| Compound | Symmetry | System | Functional | Remark | Result | experimental value |
|---|---|---|---|---|---|---|
| GeSn3O8 | Immm | P substituting for O (site 3 of 3), 1 in 16 | DFT (PBE) | - | calculated HOMO-LUMO gap 0.000 eV | - |
| manganese pyrovanadate | C2/m | (110)-oriented surface, 5.0 Å film | DFT (PBEsol) | - | highest spin moment of any atom 3.803 μ_B | - |
| magnesium silicon phosphide | Pna2_1 | (010)-oriented surface, 12.1 Å film | DFT (PBE) | - | VBM depth below vacuum 5.62 eV | - |
| face-centered cubic ruthenium | - | (111)-oriented surface, 13.2 Å film | DFT-LDA | - | work function φ 5.34 eV | Ru (P63/mmc): work function 4.6 eV (polycrystal) |
| FeCoNi | C2/m | - | DFT-LDA | doubtful | near-Fermi-level density of states (DOS, window half-width ≈ 0.2 eV) 1.605 states/eV per atom; electron spin polarization in an energy window around EF 4.11 % | - |
| Zr5Al2C3 | C2/m | Ti-on-Zr substitution (Ti_Zr) (site 3 of 3), 1 in 15 | DFT (PBE) | - | near-Fermi-level density of states (DOS, window half-width ≈ 0.4 eV) 0.345 states/eV per atom | - |
| BaSrF2I2 | R-3m | (11-20)-oriented surface, 8.5 Å film | DFT (PBE) | - | electron affinity 2.26 eV | - |
| Li4Cu2AgAl | R-3m | (11-20)-oriented surface, 10.6 Å film | DFT (PBEsol) | - | average nearest-neighbor distance 2.515 Å; geometric slab thickness excluding atomic radii 9.464 Å; minimum atomic pair distance r_min 2.361 Å | - |